{"compound": "cubic cobalt monosilicide", "space_group": "P213, cubic", "system": "substitutional H (H_Si) in the off-centre configuration", "method": "PBEsol", "remark": "not checked against measurements; it's magnetic in only some functionals", "relative formation energy of H (most stable site = 0) under extreme Co-rich conditions, at which a native defect forms at no energy cost [eV]": 0.00, "relative formation energy of H (most stable site = 0) under extreme Si-rich conditions, at which a native defect forms at no energy cost [eV]": 2.07, "formation energy relative to the most stable H site, at the midpoint of the chemical potential range [eV]": 0.77}